Computed values

compound	space group	functional	calculated E_g [eV]
As3Be2NSi2	C2	HSE06	1.42